First-principles data

Ti7In2B12 (space group Immm) by PBEsol => calculated density 5.37 g/cm³, ΔE vs. competing phases 56 meV atom⁻¹, total DOS at the Fermi energy 0.20 per eV per atom
Cs2MgAuAs (space group P63/mmc), elements: metals by r2SCAN => lowest energy change on exchanging the positions of two dissimilar atoms 1.23 eV
LiSr4BiTe3 (space group Pnma), Va_Te^{0} center, at the Te-rich extreme by r²SCAN+rVV10 => defect formation enthalpy ΔHf 4.6 eV
SrCa2GeS4 (space group P31) by r2SCAN => heat of formation -1.9 eV/atom
Cd4ZnTe5 (space group R3m) by r²SCAN+rVV10 => atomic volume 33 Å³ per atom
ScInO3 (space group R3c) by HSE06 => magnetic moment per atom 0.0 Bohr magnetons per atom
gallium antimonate (space group Pnc2) by G₀W₀@r²SCAN => computed G₀W₀ gap 3.84 eV
(210)-oriented Nb3Ag surface (space group Pm-3n) by r2SCAN => E_vac − EF 4.1 eV